DFT results

hybrid DFT (HSE06) run on monoclinic HfO2 in P21/c, Y on Hf's site next to Y on Hf's site, charge -1, spin 1/2, about C1 symmetry, nucleus: Y with 7 O at 2.17 to 2.31 Å, part of the defect, 2.26 Å from the atom with the most spin (remark: a lower, rearranged state exists) finished: net spin on the atom (in its Voronoi cell) = -0.004 electrons, net s spin on the atom (in its PAW sphere) = -0.001 electrons, net p spin on the atom (in its PAW sphere) = -0.003 electrons, net d spin on the atom (in its PAW sphere) = -0.007 electrons, net f spin on the atom (in its PAW sphere) = 0.001 electrons